DFT results

Within r²SCAN+SOC, a neutral Sn interstitial in La2Rh4CuSn3 (P-4m2) (30-atom cell) is found to have a DOS within ~0.4 eV of EF of 0.537 states/eV per atom.
monoclinic Ir3Ni7 (#12) was studied in HSEsol, where its DOS within ~0.4 eV of EF equals 0.902 states/eV per atom.
Substitutional vanadium on the titanium site in tetragonal Sc2TiInO (#123) (on 1 of 6 sublattice sites) was studied in r²SCAN, where its a equals 4.491 angstrom, its c lattice constant equals 4.138 angstrom, its average of the 2 shortest interatomic distances from the doping site equals 2.095 angstrom and its ΔV_atom/V_atom equals -0.178 %.
Within GGA-PBEsol, the (11-20) surface of hexagonal Al2C (#194) (9.3 Å slab) is found to have a DOS within ~0.2 eV of EF of 0.089 states/eV per atom.